First-principles data

aqueous [Zn(C4H5NO4)(H2O)3] complex, octahedral, singlet, ligand bound by 1 amine N and 2 carboxyl O; ligand, in any protonation state: iminodiacetate by ωB97M-V/SMD//B3LYP-D4 with no outer waters => Wiberg bond order from Zn to the ligand's carboxyl O 0.12, Wiberg bond order from Zn to the ligand's amine N 0.13, lowest Wiberg bond order from Zn to water 0.10, highest Wiberg bond order from Zn to water 0.11